PBEsol run on HfMoC in P3m1 finished: ρλ perpendicular to the c-axis = 17.30 10⁻¹⁶ Ω m², ρ × λ parallel to the c axis = 21.02 10⁻¹⁶ Ω m²
PBE run on Ga2Cu in P-3m1 finished: ρλ perpendicular to the c-axis = 7.112 10⁻¹⁶ Ω m², ρ × λ parallel to the c axis = 13.52 10⁻¹⁶ Ω m²